DFT results

fcc copper
functional: revPBE
density of states within about 0.2 eV of the Fermi level: 0.294 states/eV per atom
mean Fermi velocity: 11.01 10⁵ m/s